First-principles data

wurtzite ZnTe [P63mc] by DFT-PBE -> min. optical phonon freq. at Γ (imag. as negative) 42.95 cm-1
cubic CdHg$_3$Se$_4$ [P-43m], -1.5% (001) biaxial strain by DFT-r2SCAN -> min. optical phonon freq. at Γ (imag. as negative) 10.80 cm-1
InScN2 [P-4m2], -1% biaxial strain in the (001) plane by DFT-PBEsol -> min. optical phonon freq. at Γ (imag. as negative) 155.3 cm-1, relative permittivity ε$_r$ (electronic contribution, averaged over directions) 6.863
trigonal MgZn$_2$O$_3$ [P-3m1], +4.5% (0001) biaxial strain by DFT-PBEsol -> min. optical phonon freq. at Γ (imag. as negative) 106.9 cm-1, relative permittivity ε$_r$ (electronic contribution, averaged over directions) 4.737